- Ta₂Nb₂C₃ (tantalum niobium carbide) [R3m, no. 160], (112̄0) face, 4.7 Å thick: PBEsol workfunction 3.9 eV
- InBiPBr, S substitutional on Br in a sheet, doped with 11.1% sulfur, biaxially strained in-plane by +2%: WC (remark: doubtful) workfunction 5.5 eV
- TiNbC2 [R-3m], (10-10) surface, 5.4 Å film: PBEsol workfunction 4.0 eV
- Hf₃Zr₂ intermetallic [C2/m, no. 12], (001) face, 21.7 Å thick: PBE workfunction 3.7 eV
- Al₂Ti intermetallic [Fm3̄m, no. 225], (111) face, 10.7 Å thick: PBEsol (remark: doubtful: the cells may differ in a second way, such as a distortion that only some of them made, so their differences needn't come from the stated change) workfunction 3.4 eV
- tetragonal rutile vanadium dioxide, (100) face, 6.9 Å thick: PBE workfunction 5.8 eV; vs lab value: VO2 (P21/c): work function = 4.81 eV
- NbCo₂Al intermetallic [P4/mmm, no. 123], (110) face, 7.9 Å thick: r2SCAN workfunction 4.5 eV
- trigonal Te [P3221], (0001) surface, 4.0 Å film: HSE06 (remark: doubtful: the k-mesh, or the interpolation on it, may be too coarse) workfunction 4.0 eV; vs lab value: Te (P3121): work function = 5 eV (photoelectric)